orthorhombic Li4Yb(BO3)2 (space group No. 58)
functional: r²SCAN
electrons per atom (filled shells, Yb 5d): 0.9
band centre from the Fermi level (filled shells, Yb 5d): -8.06 eV
electrons per atom (filled shells, Yb 4f): 13.8
band centre from the Fermi level (filled shells, Yb 4f): -0.13 eV
electrons per atom (filled shells, B 2p): 1.1
band centre from the Fermi level (filled shells, B 2p): -9.32 eV

monoclinic CrSbF10 (space group No. 14)
functional: r²SCAN+U+rVV10
electrons per atom (filled shells, Cr 3d): 3.6
band centre from the valence band top (filled shells, Cr 3d): -4.49 eV
electrons per atom (filled shells, Sb 5s): 0.6
band centre from the valence band top (filled shells, Sb 5s): -7.55 eV
electrons per atom (filled shells, Sb 5p): 0.8
band centre from the valence band top (filled shells, Sb 5p): -4.21 eV

rhombohedral Rb2NpTaS6 (space group No. 166)
functional: r²SCAN+rVV10
electrons per atom (filled shells, S 3p): 4.5
band centre from the valence band top (filled shells, S 3p): -2.37 eV

tetragonal La2IrZn7 (space group No. 115)
functional: r²SCAN
electrons per atom (filled shells, Zn 3d): 10
band centre from the Fermi level (filled shells, Zn 3d): -7.34 eV

BaAgIn2 (space group Cmcm)
functional: r²SCAN
electrons per atom (filled shells, In 5p): 2.5
band centre from the Fermi level (filled shells, In 5p): -2.20 eV

triclinic C8H12CuN18O6 (space group No. 2)
functional: r²SCAN+rVV10
electrons per atom (filled shells, N 2p): 3.0
band centre from the valence band top (filled shells, N 2p): -5.19 eV
electrons per atom (filled shells, H 1s): 0.6
band centre from the valence band top (filled shells, H 1s): -6.27 eV

V5Cr4Au (space group P4/mmm)
functional: r²SCAN
electrons per atom (filled shells, V 3d): 3.9
band centre from the Fermi level (filled shells, V 3d): -1.62 eV
electrons per atom (filled shells, Cr 3d): 5.2
band centre from the Fermi level (filled shells, Cr 3d): -1.68 eV
electrons per atom (filled shells, Au 5d): 9.6
band centre from the Fermi level (filled shells, Au 5d): -5.58 eV

trigonal CsRbTl2Te2 (space group No. 164)
functional: r²SCAN+rVV10
electrons per atom (filled shells, Tl 6p): 1.3
electrons per atom (filled shells, Te 5s): 1.8
band centre from the valence band top (filled shells, Te 5s): -10.12 eV
electrons per atom (filled shells, Te 5p): 4.7
band centre from the valence band top (filled shells, Te 5p): -1.51 eV

Ag2HgSnS4 (space group I-42m)
functional: r²SCAN+rVV10
electrons per atom (filled shells, Ag 4d): 9.8
band centre from the valence band top (filled shells, Ag 4d): -3.16 eV
electrons per atom (filled shells, Hg 5d): 10
band centre from the valence band top (filled shells, Hg 5d): -6.81 eV
electrons per atom (filled shells, Sn 5s): 1.2
band centre from the valence band top (filled shells, Sn 5s): -8.95 eV

Mn3TiS6 (space group R3)
functional: r²SCAN
electrons per atom (filled shells, Mn 3d): 5.2
band centre from the Fermi level (filled shells, Mn 3d): -3.60 eV
electrons per atom (filled shells, Ti 3d): 2.6
band centre from the Fermi level (filled shells, Ti 3d): -3.26 eV
electrons per atom (filled shells, S 3p): 4.8
band centre from the Fermi level (filled shells, S 3p): -3.45 eV

trigonal Cs2SnAs2O6 (space group No. 164)
functional: r²SCAN
electrons per atom (filled shells, As 4s): 1.3
band centre from the valence band top (filled shells, As 4s): -6.83 eV
electrons per atom (filled shells, As 4p): 1.8
band centre from the valence band top (filled shells, As 4p): -3.64 eV
electrons per atom (filled shells, O 2p): 5.0
band centre from the valence band top (filled shells, O 2p): -2.86 eV

tetragonal ZrTiMoRh (space group No. 99)
functional: r²SCAN
electrons per atom (filled shells, Zr 4d): 3.0
band centre from the Fermi level (filled shells, Zr 4d): -2.22 eV
electrons per atom (filled shells, Ti 3d): 2.7
band centre from the Fermi level (filled shells, Ti 3d): -1.78 eV
electrons per atom (filled shells, Mo 4d): 5.4
band centre from the Fermi level (filled shells, Mo 4d): -1.67 eV

KMnInF6 (space group P-31c)
functional: r²SCAN+U
electrons per atom (filled shells, K 3p): 6.0
band centre from the valence band top (filled shells, K 3p): -11.46 eV
electrons per atom (filled shells, Mn 3d): 5.1
band centre from the valence band top (filled shells, Mn 3d): -1.56 eV
electrons per atom (filled shells, In 5s): 0.4
band centre from the valence band top (filled shells, In 5s): -6.37 eV

tetragonal EuC2 (europium dicarbide) (space group No. 139)
functional: r²SCAN
electrons per atom (filled shells, Eu 5d): 1.3
band centre from the Fermi level (filled shells, Eu 5d): -4.16 eV
electrons per atom (filled shells, Eu 4f): 6.7
band centre from the Fermi level (filled shells, Eu 4f): -0.32 eV
electrons per atom (filled shells, C 2p): 3.0
band centre from the Fermi level (filled shells, C 2p): -4.09 eV

trigonal Pt2RhTe6 (space group No. 162)
functional: r²SCAN+rVV10
electrons per atom (filled shells, Pt 5d): 8.8
band centre from the Fermi level (filled shells, Pt 5d): -4.12 eV
electrons per atom (filled shells, Rh 4d): 8.3
band centre from the Fermi level (filled shells, Rh 4d): -2.84 eV
electrons per atom (filled shells, Te 5s): 1.9
band centre from the Fermi level (filled shells, Te 5s): -11.79 eV

hexagonal GdYPt4Sn2 (space group No. 187)
functional: r²SCAN
electrons per atom (filled shells, Pt 5d): 9.0
band centre from the Fermi level (filled shells, Pt 5d): -3.37 eV
electrons per atom (filled shells, Sn 5s): 1.4
band centre from the Fermi level (filled shells, Sn 5s): -8.17 eV
electrons per atom (filled shells, Sn 5p): 2.8
band centre from the Fermi level (filled shells, Sn 5p): -3.63 eV

orthorhombic samarium manganite
functional: r²SCAN+U
electrons per atom (filled shells, Sm 5d): 1.2
band centre from the valence band top (filled shells, Sm 5d): -4.24 eV
electrons per atom (filled shells, Mn 3d): 4.9
band centre from the valence band top (filled shells, Mn 3d): -4.22 eV
electrons per atom (filled shells, O 2p): 5.0
band centre from the valence band top (filled shells, O 2p): -3.73 eV

monoclinic Na2Cr2USe6 (space group No. 12)
functional: r²SCAN
electrons per atom (filled shells, Cr 3d): 4.7
band centre from the valence band top (filled shells, Cr 3d): -2.47 eV
electrons per atom (filled shells, U 6d): 2.4
electrons per atom (filled shells, U 5f): 2.9
band centre from the valence band top (filled shells, U 5f): -0.70 eV
electrons per atom (filled shells, Se 4p): 4.6

monoclinic Na3Tl2NiO6 (space group No. 12)
functional: r²SCAN+U
electrons per atom (filled shells, O 2p): 5.0
band centre from the valence band top (filled shells, O 2p): -2.19 eV

orthorhombic Pt2MnGe (space group No. 63)
functional: r²SCAN
electrons per atom (filled shells, Pt 5d): 9.1
band centre from the Fermi level (filled shells, Pt 5d): -3.83 eV
electrons per atom (filled shells, Mn 3d): 5.5
band centre from the Fermi level (filled shells, Mn 3d): -3.26 eV
electrons per atom (filled shells, Ge 4s): 1.5
band centre from the Fermi level (filled shells, Ge 4s): -9.73 eV

tetragonal Fr2CaAt4 (space group No. 139)
functional: r²SCAN+rVV10
electrons per atom (filled shells, At 6p): 5.7
band centre from the valence band top (filled shells, At 6p): -0.94 eV

trigonal YMg2Rh3 (space group No. 164)
functional: r²SCAN
electrons per atom (filled shells, Y 4d): 2.2
band centre from the Fermi level (filled shells, Y 4d): -2.58 eV
electrons per atom (filled shells, Rh 4d): 8.7
band centre from the Fermi level (filled shells, Rh 4d): -1.99 eV

tetragonal Ba4PbF10 (space group No. 139)
functional: r²SCAN
electrons per atom (filled shells, Ba 5p): 5.9
band centre from the valence band top (filled shells, Ba 5p): -9.35 eV
electrons per atom (filled shells, Pb 6s): 1.9
band centre from the valence band top (filled shells, Pb 6s): -4.37 eV
electrons per atom (filled shells, Pb 6p): 0.7
band centre from the valence band top (filled shells, Pb 6p): -2.85 eV

Cu2MnSnTe3S (space group Cm)
functional: r²SCAN+rVV10
electrons per atom (filled shells, Cu 3d): 9.8
band centre from the valence band top (filled shells, Cu 3d): -2.22 eV
electrons per atom (filled shells, Mn 3d): 5.4
band centre from the valence band top (filled shells, Mn 3d): -3.48 eV
electrons per atom (filled shells, Sn 5s): 1.4
band centre from the valence band top (filled shells, Sn 5s): -8.33 eV

monoclinic Mg4AgSn (space group No. 15)
functional: r²SCAN
electrons per atom (filled shells, Ag 4d): 9.9
band centre from the Fermi level (filled shells, Ag 4d): -5.72 eV
electrons per atom (filled shells, Sn 5s): 1.8
band centre from the Fermi level (filled shells, Sn 5s): -7.48 eV
electrons per atom (filled shells, Sn 5p): 4.2
band centre from the Fermi level (filled shells, Sn 5p): -2.65 eV

trigonal MnCoGe (space group No. 156)
functional: r²SCAN
electrons per atom (filled shells, Ge 4p): 3.3
band centre from the Fermi level (filled shells, Ge 4p): -4.36 eV

orthorhombic YCuSn3 (space group No. 57)
functional: r²SCAN
electrons per atom (filled shells, Sn 5p): 2.7
band centre from the Fermi level (filled shells, Sn 5p): -2.69 eV

monoclinic NaNd2RuO6 (space group No. 14)
functional: r²SCAN
electrons per atom (filled shells, Nd 5d): 1.2
band centre from the valence band top (filled shells, Nd 5d): -3.03 eV
electrons per atom (filled shells, Ru 4d): 5.5
band centre from the valence band top (filled shells, Ru 4d): -4.12 eV
electrons per atom (filled shells, O 2p): 4.9
band centre from the valence band top (filled shells, O 2p): -2.50 eV

tetragonal Y2AgIn8 (space group No. 123)
functional: r²SCAN
electrons per atom (filled shells, Y 4d): 2.3
band centre from the Fermi level (filled shells, Y 4d): -2.35 eV
electrons per atom (filled shells, Ag 4d): 9.7
band centre from the Fermi level (filled shells, Ag 4d): -5.89 eV
electrons per atom (filled shells, In 5s): 1.2
band centre from the Fermi level (filled shells, In 5s): -5.61 eV

orthorhombic BaPdGa3 (space group No. 63)
functional: r²SCAN
electrons per atom (filled shells, Ba 5p): 5.9
band centre from the Fermi level (filled shells, Ba 5p): -13.16 eV
electrons per atom (filled shells, Pd 4d): 9.3
band centre from the Fermi level (filled shells, Pd 4d): -3.04 eV
electrons per atom (filled shells, Ga 4s): 1.2
band centre from the Fermi level (filled shells, Ga 4s): -5.90 eV

monoclinic Ag5Cl5F2 (space group No. 12)
functional: r²SCAN
electrons per atom (filled shells, Ag 4d): 9.7
band centre from the Fermi level (filled shells, Ag 4d): -2.44 eV
electrons per atom (filled shells, Cl 3p): 5.5
band centre from the Fermi level (filled shells, Cl 3p): -3.25 eV
electrons per atom (filled shells, F 2p): 5.7
band centre from the Fermi level (filled shells, F 2p): -3.36 eV

triclinic C6H9O9P3 (space group No. 2)
functional: r²SCAN+rVV10
electrons per atom (filled shells, C 2p): 3.0
band centre from the valence band top (filled shells, C 2p): -3.89 eV
electrons per atom (filled shells, H 1s): 0.5
band centre from the valence band top (filled shells, H 1s): -6.47 eV
electrons per atom (filled shells, P 3p): 1.3
band centre from the valence band top (filled shells, P 3p): -5.72 eV